At the r2SCAN level, GdFe4Al8 (I4/mmm) shows a unscreened plasma energy of free electrons of 3.87 eV, a least unscreened plasma energy over polarisations of 2.96 eV, a lowest plasmon of 17.23 eV, a sunlight absorbed by an opaque piece of 44 %, a daylight through a 10 nm film of 28 % and a width of hyperbolic range of 0.00 eV. At the r2SCAN level, Al5Zn3Sr2 (Ibam, No. 72) shows a states at the Fermi level of 0.34 per eV per atom. At the r²SCAN+rVV10 level, Cu2AsTe4 (P-42m, No. 111) shows a unscreened plasma energy of free electrons of 2.88 eV, a least unscreened plasma energy over polarisations of 2.59 eV, a lowest plasmon of 16.12 eV, a sunlight absorbed by an opaque piece of 55 %, a daylight through a 10 nm film of 44 % and a width of hyperbolic range of 0.00 eV. According to r²SCAN+rVV10, ThY2Cs3S6 (C2/m, No. 12) has a mean Bader charge (Cs) of 0.74 e, a mean Bader charge (Y) of 1.98 e, a mean Bader charge (Th) of 2.29 e and a mean Bader charge (S) of -1.41 e. At the HSE06 level, NiK2P2O6 (R-3m, No. 166) shows a computed band gap of 5.0 eV. At the r2SCAN level, Zn3NiHf2 (Pmm2, No. 25) shows an interband ε2 (3 eV) of 12 and an interband ε2 (5 eV) of 11. At the r²SCAN+U level, UMnBaO6 (P312, No. 149) shows a net magnetic moment of 0.3 μB per atom. According to r²SCAN+SOC, CrCs2Br2Cl2 (Cmce, No. 64) has a magnetic anisotropy constant of 0.00 MJ/m³, a magnetic anisotropy energy of 0.00 meV per magnetic atom and a spin magnetisation of 0.20 T.